Formula  System  Method  Remark  Result
reaction Co(tmeda)Cl* → Co(tmeda)* + Cl* on Si-terminated CoSi2(111)  tmeda: tetramethylethylenediamine  RPBE//rev-vdW-DF2  no saddle was found on the path  energy of the proposed path's top above the adsorbed reactant 0.16 eV
reaction TaCp(CO)3* → Ta(CO)3* + (Cp)* on Si-terminated TaSi2(10-12)  -  optB88-vdW//rev-vdW-DF2  the same calculation in rev-vdW-DF2 missed its lab check; the surface itself rearranges; the barrier may be far too high, as the path may not begin at the reactant's lowest pose; no saddle was found on the path  energy of the proposed path's top above the adsorbed reactant 1.49 eV
scission of surface-bound Co(PF<sub>3</sub>)<sub>2</sub> into surface-bound Co(PF<sub>3</sub>) and PF<sub>3</sub> on the Co/Si termination of CoSi(100)  -  RPBE//rev-vdW-DF2  a bond is so stretched that an adsorbate may be little more than its pieces; no saddle, as the path falls straight to the products; the top lies below the separated reactants or products  energy of the proposed path's top above the adsorbed reactant -0.03 eV
AlI<sub>2</sub>* dissociation to AlI* + I* at the (321) surface of molybdenum  -  rev-vdW-DF2  this method missed its lab check; a bond is so stretched that an adsorbate may be little more than its pieces; no saddle, as the path falls straight to the products; the top lies below the separated reactants or products  energy of the proposed path's top above the adsorbed reactant -0.06 eV
iodine transfer from adsorbed SiI<sub>2</sub>N(C(CH<sub>3</sub>)(NCH<sub>3</sub>))(CH<sub>3</sub>) to the Si-terminated (011) face of IrSi (axis order b < a < c) to form SiIN(C(CH<sub>3</sub>)(NCH<sub>3</sub>))(CH<sub>3</sub>)* + I*  -  r²SCAN+rVV10//rev-vdW-DF2  the same calculation in rev-vdW-DF2 missed its lab check; no saddle, as the path falls straight to the products  energy of the proposed path's top above the adsorbed reactant 0.07 eV
SiCl<sub>3</sub>* dissociation to SiCl<sub>2</sub>* + Cl* at the (211) surface of rhodium  -  rev-vdW-DF2  this method missed its lab check; no saddle was found on the path  energy of the proposed path's top above the adsorbed reactant 0.09 eV
reaction Ru(PhEt)(chd)* → Ru(PhEt)* + chd* on Ru(0001) precovered with 5.0 H per nm²  1.59 nm² cell, PhEt: ethylbenzene, chd: 1,3-cyclohexadiene  rev-vdW-DF2  this method missed its lab check on clean surfaces' barriers; the search may have missed a lower arrangement of the layer; no saddle, and the path may rise further  energy of the proposed path's top above the adsorbed reactant 3.07 eV; energy of the proposed path's top relative to the gas-phase reactant 1.20 eV
the reaction Al(acac)Cl* → AlCl* + acac* on Al/Rh-terminated RhAl(110)  acac: acetylacetonate  r²SCAN+rVV10//rev-vdW-DF2  the same calculation in rev-vdW-DF2 missed its lab check; no saddle was found on the path  energy of the proposed path's top above the adsorbed reactant 1.17 eV
reaction AlCpI* → Al(Cp)* + I* on Al/Ni-terminated NiAl(110)  -  optB88-vdW//rev-vdW-DF2  the same calculation in rev-vdW-DF2 missed its lab check; no saddle was found on the path  energy of the proposed path's top above the adsorbed reactant 0.00 eV
reaction Ta(N(CH3)2)4N* → Ta(N(CH3)2)3N* + N(CH3)2* on N-terminated ε-TaN(10-11)  -  rev-vdW-DF2  this method missed its lab check; no saddle, as the path falls straight to the products  energy of the proposed path's top above the adsorbed reactant 0.03 eV
scission of surface-bound Al(CH<sub>3</sub>)<sub>3</sub> into surface-bound Al(CH<sub>3</sub>)<sub>2</sub> and CH<sub>3</sub> on the Al/Ir termination of IrAl(110)  -  rev-vdW-DF2  this method missed its lab check; a bond is so stretched that an adsorbate may be little more than its pieces; the path may not begin at the reactant's pose; no saddle was found on the path  energy of the proposed path's top above the adsorbed reactant 0.00 eV
Al(CH<sub>3</sub>)<sub>2</sub>(ads) → Al(CH<sub>3</sub>)(ads) + CH<sub>3</sub>(ads) on Al<sub>3</sub>Ta(110) with Al termination  -  RPBE//rev-vdW-DF2  no saddle was found on the path; the top lies below the separated reactants or products  energy of the proposed path's top above the adsorbed reactant 0.09 eV
Al(C<sub>2</sub>H<sub>5</sub>)<sub>3</sub>F(ads) → Al(C<sub>2</sub>H<sub>5</sub>)<sub>2</sub>F(ads) + C<sub>2</sub>H<sub>5</sub>(ads) on RuAl(100) with Al termination  -  rev-vdW-DF2  this method missed its lab check; no saddle, as the path falls straight to the products; the top lies below the separated reactants or products  energy of the proposed path's top above the adsorbed reactant -0.08 eV
ZnF<sub>2</sub>* dissociation to ZnF* + F* at the (110) surface of tungsten  -  r²SCAN+rVV10//rev-vdW-DF2  the same calculation in rev-vdW-DF2 missed its lab check; an adsorbate has partly split; no saddle, as the path falls straight to the products; the top lies below the separated reactants or products  energy of the proposed path's top above the adsorbed reactant -0.07 eV
reaction Mo(Cp)* → Mo* + (Cp)* on Mo/N-terminated β-Mo2N(001)  -  rev-vdW-DF2  this method missed its lab check; no saddle, and the path may rise further  energy of the proposed path's top above the adsorbed reactant 1.07 eV
reaction Ru(Me-amd)2(CO)2* → Ru(CH3NC(CH3)NCH2)(Me-amd)(CO)2* + H* on Ru/Si-terminated CsCl-type RuSi(110)  Me-amd: N,N'-dimethylacetamidinate  rev-vdW-DF2  this method missed its lab check; no saddle, and the path may rise further  energy of the proposed path's top above the adsorbed reactant 0.58 eV; energy of the proposed path's top relative to the gas-phase reactant -0.40 eV
decomposition of SiH<sub>4</sub>* into SiH<sub>3</sub>* and H* over Si-terminated C54 TiSi<sub>2</sub>(111) with N(CH<sub>3</sub>)<sub>2</sub> preadsorbed at 3.7 × 10¹⁴ cm⁻²  supercell area of 1.36 nm²  rev-vdW-DF2  this method missed its lab check on clean surfaces' barriers; an adsorbed state may be short-lived; it may split as it lands; the barrier may be far too high, as the top wasn't joined to the reactant; no saddle, as the path falls straight to the products  energy of the proposed path's top above the adsorbed reactant 0.49 eV
elementary step SiH* → H* + Si* on the Si-terminated NiSi<sub>2</sub>(111) slab  -  r²SCAN+rVV10//rev-vdW-DF2  the same calculation in rev-vdW-DF2 missed its lab check; no saddle, and the path may rise further  energy of the proposed path's top above the adsorbed reactant 0.19 eV
reaction Cu(acac)2* → Cu(acac)* + acac* on Al-terminated θ-CuAl2(001) precovered with 1.6 CH3CH(CH2)CH3 per nm²  1.83 nm² cell, acac: acetylacetonate  r²SCAN+rVV10//rev-vdW-DF2  the same calculation in rev-vdW-DF2 missed its lab check on clean surfaces' barriers; a bond is so stretched that an adsorbate may be little more than its pieces; the layer rearranges into a lower form than its reference; a pose with a barely broken bond is lower; an adsorbed state may be short-lived; it may split as it lands; the surface itself rearranges; counts from the reactant's rearranged layer; no saddle, as the path falls straight to the products  energy of the proposed path's top above the adsorbed reactant 0.15 eV
TiNI* → TiN* + I* on the N/Ti-terminated TiN(100) surface  -  optB88-vdW//rev-vdW-DF2  the same calculation in rev-vdW-DF2 missed its lab check; no saddle was found on the path  energy of the proposed path's top above the adsorbed reactant 1.02 eV
MoF<sub>5</sub>(ads) → MoF<sub>4</sub>(ads) + F(ads) on MoSi<sub>2</sub>(112) (tetragonal, Si termination, H precoverage 7.3 nm⁻²)  supercell area of 1.24 nm²  optB88-vdW//rev-vdW-DF2  the same calculation in rev-vdW-DF2 missed its lab check on clean surfaces' barriers; the surface itself rearranges; the layer rearranges into a higher form than its reference, and a lower one may exist; no saddle, as the path falls straight to the products; further bonds break past the saddle  energy of the proposed path's top above the adsorbed reactant 0.11 eV
surface reaction HBr(ads) → Br(ads) + H(ads) on Si-terminated Mo<sub>5</sub>Si<sub>3</sub>(110)  -  RPBE//rev-vdW-DF2  no saddle was found on the path; the top lies below the separated reactants or products  energy of the proposed path's top above the adsorbed reactant -0.03 eV; energy of the proposed path's top relative to the gas-phase reactant 0.05 eV
the reaction Hf(NH)Cl* → Hf(HCl)N* on Hf/N-terminated HfN(100)  -  r²SCAN+rVV10//rev-vdW-DF2  the same calculation in rev-vdW-DF2 missed its lab check; the program warned about an electronic state; probably too high; no saddle, and the path may rise further; a reactant or product has no intact minimum  energy of the proposed path's top above the adsorbed reactant 3.49 eV
reaction Cu(cyclo[CH2CH2CHCHCH2CHCHCH])(hfac)* → Cu(hfac)* + cyclo[CH2CH2CHCHCH2CHCHCH]* on Cu(111)  hfac: hexafluoroacetylacetonate  optB88-vdW//rev-vdW-DF2  the same calculation in rev-vdW-DF2 missed its lab check; no saddle, as the path falls straight to the products; the top lies below the separated reactants or products  energy of the proposed path's top above the adsorbed reactant 0.09 eV